Computed values

Bi4 Ge1 Te7 (P3̄m1) by r²SCAN+rVV10 => average phonon frequency of the Bi atoms 69 cm⁻¹, average phonon frequency of the Ge atoms 84 cm⁻¹, average phonon frequency of the Te atoms 91 cm⁻¹
Na2UO4 (Pbam) by r2SCAN => average phonon frequency of the Na atoms 184 cm⁻¹, average phonon frequency of the U atoms 160 cm⁻¹, average phonon frequency of the O atoms 384 cm⁻¹